Calculated properties

Calculations on the (100) surface of LuNiSn2 [Pnma] with RPBE yield a C adsorption energy (RPBE) of 2.40 eV, an E_ads of CH3 (RPBE) of 0.66 eV and a ΔE(*C) − ΔE(*CH3) (GGA-RPBE) of 1.74 eV. Calculations on IrLu15O24 [R-3, no. 148] with the study of doping limits (r2SCAN, against HSE06's band edges) yield a depth of the n-type pinning level below the bottom of the conduction band of 2.23 eV. With r2SCAN+rVV10, we obtain for the (111) surface of OsIr2 [P4/mmm] a vacuum work function of 5.07 eV. Calculations on InHoBa2Se5 [Cmc21, no. 36] with hybrid DFT (HSE06) (remark: 4f levels left out) yield a theoretical electronic band gap of 2.05 eV. With DFT (r2SCAN), we obtain for the (100) face of Tc4NbTi3 [I4/mmm, no. 139] a surface formation energy of 2.76 J m-2. With DFT (r2SCAN), we obtain for the (110) face of Al3F11 [C2/m, no. 12] (remark: may be polar) a surface formation energy of 0.91 J m-2. Calculations on ZnCN2 [I-42d, no. 122] with r2SCAN+rVV10 yield a bulk modulus of 81 GPa. Calculations on the (102) face of BeZnS2 [I-42d, no. 122] with DFT (r2SCAN) yield a surface formation energy of 0.60 J m-2. Calculations on CdYCsSe3 [Cmcm, no. 63] with G0W0 with the Wannier-Mott model (from r2SCAN) yield a lowest G₀W₀-BSE excitation energy at Q = 0 of 3.62 eV. With DFT (r2SCAN), we obtain for Mg3Be4P4H2 [R-3m] a mean specific surface energy of the Wulff polyhedron of 0.54 J m-2, an area fraction of the dominant facet family in the Wulff shape of 79 %, a flatness of the Wulff polyhedron of 1.09, an elongation of the equilibrium morphology of 1, a Wulff shape sphericity Ψ of 0.85 and an E_form (5 nm NP) of -0.407 eV atom⁻¹. Calculations on the gallium interstitial in Al2Ca3P4 [C2/c, no. 15] with the study of a defect (r2SCAN, against HSE06's band edges) yield a ΔHf of the defect at EF = E_VBM + Eg/2 in its most favorable growth limit of 2.30 eV and an interstitial formation energy at mid-gap (elemental reference) of 2.25 eV. Calculations on Ta3Sb5O16 [P1, no. 1] with DFT (r2SCAN) yield a hydrogenic donor ionization energy ED of 7.5 meV, an orbit radius of a donor electron in the hydrogenic model of 18.2 angstrom and an effective static dielectric constant seen by a point charge of 47.3.